DFT results

We ran r²SCAN on a tin-for-indium substitution in D019 InNi3 (on 1 of 6 sublattice sites) and found that its density of states within about 0.4 eV of the Fermi energy is 0.872 states/eV per atom, its spin polarization ratio near the Fermi energy is -33.49 %, its M_tot per cell is 3.445 Bohr magnetons and its max. atomic spin moment m_s is 0.238 Bohr magnetons. We ran r²SCAN on a neutral Sn vacancy (4-fold site) in Ba2Zn4AlSn3 in P-4m2 (30-atom cell) and found that its density of states within about 0.4 eV of the Fermi energy is 0.313 states/eV per atom.